NiPdAu3 (space group Cm)
functional: PBEsol
magnetic moment: 0.00 μ_B/atom

Hf6Nb2Mn11 (space group R-3m)
functional: r²SCAN
ρ: 10.00 g/cc
decomposition energy (negative if stable): 33 meV atom⁻¹
crystal binding energy relative to isolated atoms: 4.69 eV per atom
DOS at the Fermi level: 0.67 per eV per atom

AuCa (space group Cmcm)
functional: r²SCAN
ρ: 7.81 g/cc
crystal binding energy relative to isolated atoms: 3.60 eV per atom
DOS at the Fermi level: 0.626 per eV per atom

Ag3Bi2Sn5 (space group P-3m1)
functional: r2SCAN+rVV10
ρ: 8.57 g/cc
decomposition energy (negative if stable): 116 meV atom⁻¹
crystal binding energy relative to isolated atoms: 3.08 eV per atom
DOS at the Fermi level: 0.47 per eV per atom

Ca3La2N4 (space group C2/c)
functional: r²SCAN
mean atomic volume: 19.0 Å^3/atom

Al3Pt2V (space group Pmma)
functional: r²SCAN
formation energy per atom: -0.78 eV per atom

CoNZr2 (space group Cmcm)
functional: r²SCAN
mean atomic volume: 14.5 Å^3/atom

BaNi3Se4 (space group P2)
functional: r²SCAN
ρ: 5.36 g/cc
decomposition energy (negative if stable): 117 meV atom⁻¹
crystal binding energy relative to isolated atoms: 4.00 eV per atom

AlCHf (space group P3)
functional: r²SCAN
magnetic moment: 0.00 μ_B/atom

AsHfLaO6 (space group P-1)
functional: r2SCAN+rVV10
formation energy per atom: -2.89 eV per atom

BaCuF6Fe (space group P-1)
functional: r2SCAN+U
mean atomic volume: 13.9 Å^3/atom

B2O3 (space group R3)
functional: r2SCAN+rVV10
ρ: 1.39 g/cc
decomposition energy (negative if stable): 78 meV atom⁻¹
crystal binding energy relative to isolated atoms: 6.73 eV per atom
experiment: B2O3 (amorphous): density 1.83 g/cm³; B2O3 (hexagonal, P3121): cohesive energy 6.4718 eV per atom (0 K)

BaGd2K2O5 (space group R3m)
functional: HSE06
theoretical smallest direct gap: 4.48 eV

Cu2O15V6 (space group C2/m), (401) slab
functional: r²SCAN
work function φ: 5.14 eV

Ag2C2F12FeO4Sb (space group Cm), (112) slab
functional: r2SCAN+rVV10
remark: may be polar
surface energy γ: 0.34 J/m2

HfO5Ti2 (space group C2/m)
functional: r2SCAN+U
formation energy per atom: -3.35 eV per atom

CuNiPd3Se4 (space group P21)
functional: r²SCAN
G-modulus: 23 GPa
Young's modulus: 62 GPa

In2SbSe5 (space group P2/c)
functional: r2SCAN+rVV10
formation energy per atom: -0.49 eV per atom

FeO2Tl (space group P42/mnm)
functional: r2SCAN+U
magnetic moment: 0.00 μ_B/atom

O2Ti (space group P21/c)
functional: HSE06
theoretical band gap: 3.92 eV
experiment: O2Ti (phase not stated): band gap 3.05 eV (above 800 K)

NiO5RhSc (space group Cc)
functional: HSE06
maximum on-site magnetic moment: 1.62 μ_B
magnetic polarization J: 0.00 T

N5TaY2Zn2 (space group P1)
functional: r²SCAN
theoretical smallest direct gap: 1.23 eV

AlNbIrTe5 (space group P21/m)
functional: r2SCAN+rVV10
formation energy per atom: -0.41 eV per atom

HfO6RuZn (space group P-31c)
functional: r²SCAN
magnetic moment: 0.22 μ_B/atom

Y2HfSi (space group P42/n)
functional: r²SCAN
ρ: 6.57 g/cc
decomposition energy (negative if stable): 193 meV atom⁻¹
crystal binding energy relative to isolated atoms: 5.18 eV per atom
DOS at the Fermi level: 0.80 per eV per atom

FeMn3 (space group R-3m), (10-17) slab
functional: r²SCAN
surface energy γ: 1.81 J/m2

pyrochlore Y2Ti2O7 (space group Fd-3m)
functional: r²SCAN
G-modulus: 111 GPa
Young's modulus: 281 GPa

ScAlSe3 (space group Cmc21)
functional: r2SCAN+rVV10
mean atomic volume: 24.9 Å^3/atom

Mg2GeS4 (space group Pnma)
functional: r²SCAN
bulk modulus B0: 58 GPa

Zr3N4 (space group Pnma)
functional: HSE06
theoretical smallest direct gap: 1.98 eV
experiment: Zr3N4 (cubic Th3P4 type, I-43d): band gap 1.6 eV (direct; spectroscopy combined with theory, soft X-ray spectroscopy)

Fe2Ga4Mo (space group I4/mmm), (101) slab
functional: r²SCAN
surface energy γ: 1.41 J/m2

NiP (space group Cmc21), (100) slab, NM calculation
functional: r²SCAN
surface energy γ: 0.94 J/m2